Simulation summary

compound  space group  system  method  remark  net spin moment of the cell [μB]  largest spin moment on one atom [μB]
LiInI4O12  -  Sn substituting for I (site 2 of 2) in a sheet, site fraction 1/8  r²SCAN  -  1  0.810
H4MnAs3NS6  #146  P substituting for N, site fraction 1/4  optPBE-vdW  -  20  4.260
CdHg3Se4  #121  As substituting for Se, site fraction 1/16  SCAN+rVV10  doubtful: the moment doesn't fit the electron count, so bands are partly filled on this k-mesh  0.518  0.104
ZrV2O7  Pa-3  Ir substituting for Zr, 1 in 4  r²SCAN  -  1  0.485